Calculated properties

When Rh substituting for S in InS [Pnnm] (1 in 16) is calculated with r2SCAN meta-GGA, the lattice parameter a is 4.412 Å, the b-axis lattice constant is 10.73 Å, the unit-cell edge length c is 3.956 Å, the average distance from the dopant site to its 3 nearest neighbors is 2.663 Å and the relative change in volume per atom is -5.798 %. When Mo15Co [Pm-3m] is calculated with DFT (PBEsol), the near-Fermi-level density of states (DOS, window half-width ≈ 0.4 eV) is 0.810 states/eV per atom, the spin polarization near the Fermi level is -3.81 % and the maximum site-projected spin moment is 1.299 Bohr magnetons. When a neutral As vacancy (VAs) (site 6 of 6) in InGa3Al2As6 [P1] (24-atom cell) is calculated with r2SCAN meta-GGA, the theoretical electronic gap between occupied and empty levels is 0.000 eV. When the (100) surface plane of V5Pd [C2/m] (13.3 Å film) is calculated with r2SCAN+SOC, the near-Fermi-level density of states (DOS, window half-width ≈ 0.2 eV) is 0.928 states/eV per atom. When Hf2Sb [Fmmm] is calculated with DFT (PBEsol), the V/N is 21.4 Å³/atom. When Ir substituting for Co (site 1 of 2) in BaCoO3 [R-3m] (1 in 6) is calculated with DFT (PBEsol), the lattice parameter a is 5.608 Å, the unit-cell edge length c is 20.84 Å, the average distance from the dopant site to its 6 nearest neighbors is 1.938 Å and the relative change in volume per atom is 2.971 %. When a neutral Hf vacancy (VHf) (site 2 of 3) in Hf3Nb4C2N5 [Cm] (42-atom cell) is calculated with r2SCAN+SOC, the near-Fermi-level density of states (DOS, window half-width ≈ 0.4 eV) is 0.297 states/eV per atom. When Y8ZnTe4Se3 [R-3m] is calculated with TM, the near-Fermi-level density of states (DOS, window half-width ≈ 0.4 eV) is 0.454 states/eV per atom. We ran DFT (PBEsol) on the (11-20) surface plane of CaZnPH [R-3m] (8.0 Å film) and found that its E_vac − E_CBM is 2.89 eV. We ran r2SCAN meta-GGA on a Si-for-C substitution (SiC) (site 1 of 2) in Nb4AlC3 [P6_3/mmc] (4.17% Si) and found that its lattice parameter a is 3.160 Å, its unit-cell edge length c is 24.34 Å, its average distance from the dopant site to its 6 nearest neighbors is 2.404 Å and its relative change in volume per atom is 1.412 %. We ran HSE06 hybrid DFT on CsRb3Ge2Cl6Br2 [Amm2] and found that its mean interatomic distance between rubidium and its 9 nearest neighbouring atoms is 3.610 Å. When a Ga-for-Zn substitution (GaZn) in La6CoZn2 [P-62m] (1 in 6) is calculated with BEEF-vdW, the near-Fermi-level density of states (DOS, window half-width ≈ 0.4 eV) is 1.307 states/eV per atom. When ZrRuFeSn [P-43m] is calculated with HSE06 hybrid DFT, the theoretical band-gap energy is 1.15 eV. We ran r2SCAN meta-GGA on a Ge-for-Al substitution (GeAl) in ThNiAl [P31m] (1 in 9) and found that its substitution energy E_sub is -0.20 eV. We ran HISS on the (010) surface plane of RhAsS [Pca2_1] (17.3 Å film) and found that its theoretical band-gap energy is 1.06 eV. As measured, bulk RhAsS (phase not stated) has a band gap of 1.2 eV. We ran r2SCAN meta-GGA on Sn3Ge2Si7 [Cm] and found that its theoretical band-gap energy is 0.00 eV.